Computed values

Task: estimate the r2SCAN result for Co₃Ga₂Ge (space group Cmmm).
Answer: elongation of the equilibrium shape 1.04, flatness of the equilibrium shape 1.01, mean surface energy of the equilibrium shape 1.356 J/m², formation energy of a 5 nm particle 0.026 eV per atom and sphericity of the equilibrium shape 0.91

Task: estimate the r2SCAN result for CuO₃Ta (space group C2/m).
Answer: elongation of the equilibrium shape 1.12, flatness of the equilibrium shape 1.012, share of the equilibrium shape on its main form of face 35 %, mean surface energy of the equilibrium shape 0.77 J/m², formation energy of a 5 nm particle -2.188 eV per atom and sphericity of the equilibrium shape 0.91